DFT results

| Compound | Symmetry | Method | Effective DOS Nv (T = 300 K) [cm^-3] | Energy separation to the next valence band of the same spin [eV] | Energy separation between the spin-up and spin-down valence-band maxima [eV] |
|---|---|---|---|---|---|
| CsAgIrF₆ | C2, No. 5 | DFT (r2SCAN) | 1.4e+21 | 0.03 | 0.22 |
| Mn₅W(PO₄)₆ | P1, No. 1 | r²SCAN+U | 8.2e+20 | 0.19 | 0.64 |
| Fe₅Si₃O₁₂ | Cc, No. 9 | r²SCAN+U | 1.4e+21 | 0.01 | 0.05 |
| BaMn₂FeSi₂O₉ | C2, No. 5 | r²SCAN+U | 6.6e+20 | 0.05 | 0.88 |
| Co(H3PO4)2(H2PO4)2 | P-1 | r²SCAN+U+rVV10 | 9.1e+20 | 0.10 | 0.55 |
| CsGaPu₂Cl₈ | P2/m, No. 10 | r²SCAN+rVV10 | 3.3e+20 | 0.00 | 1.28 |
| CaNi₂O₄ | P2/c, No. 13 | r²SCAN+U | 2.9e+20 | 0.00 | 0.08 |
| Sr₂ScMoO₆ | P2₁/c, No. 14 | r²SCAN+U | 2.4e+20 | 0.00 | 1.73 |
| CsSrVI6 | C2 | r²SCAN+U+rVV10 | 1.8e+20 | 0.01 | 0.10 |
| LaVS₃ | Pnma, No. 62 | DFT (r2SCAN) | 1.1e+20 | 0.00 | 0.19 |
| Rb₂Pu₂ZrSe₆ | C2/m, No. 12 | r²SCAN+rVV10 | 1.8e+19 | 0.16 | 1.28 |
| Bi₂VSe₄ | C2/m, No. 12 | r²SCAN+rVV10 | 4.8e+19 | 0.19 | 1.11 |
| RbLiCrCl6 | C2 | r²SCAN+U+rVV10 | 2.6e+20 | 0.03 | 0.13 |
| K₂AgNpCl₈ | P2/m, No. 10 | r²SCAN+rVV10 | 3.4e+20 | 0.00 | 0.10 |
| LiCr2AsO6 | R3 | r²SCAN+U | 1.2e+21 | 0.07 | 1.46 |
| BaFeCr₂O₈ | C2/m, No. 12 | r²SCAN+U | 3.4e+20 | 2.08 | 1.40 |